{"formula": "Hf2N2S", "sg": "P-3m1, no. 164", "xc": "a calculation of effective masses (r2SCAN on HSE06's structure, without spin-orbit coupling)", "avg. mh* [m₀]": 0.48, "electron density-of-states effective mass [m₀]": 0.74, "m*e along the lightest axis [m₀]": 0.37, "electron effective mass in the heaviest direction [m₀]": 0.78, "vertical energy gap from the conduction band edge to the next band up [eV]": 2.20, "valence-band DOS effective mass [m₀]": 0.47}